Q: What does DD-RSH-CAM give for ThAg₂Br₆ in P-31m?
A: The theoretical lowest direct bandgap is 5.576 eV.

Task: estimate the HSEsol result for ordered CsMg₀.₅Cd₀.₅As in P-4m2.
Answer: theoretical lowest direct bandgap 1.212 eV